Ru(0001) with one hcp-bound O atom per four top-layer Ru atoms (2×2 periodicity), surface Ru atom (bonded to 9 Ru, and to O of the adsorbate; 1.2 Å below the adsorbate-free surface's top heavy atom) beside intact adsorbed tBuCOOH, coverage 0.99 per nm² | r2SCAN on r2SCAN+rVV10 geometries | atoms-in-molecules (AIM) charge on Ru in the ground state 0.19 e | Bader charge of Ru with the core hole (hole charge included) -0.12 e